Calculated properties

crystal	symmetry	method	c-axis hole mass m_h,c [mₑ]
PtRb₂As₂	Cmcm, No. 63	r2SCAN+rVV10	0.23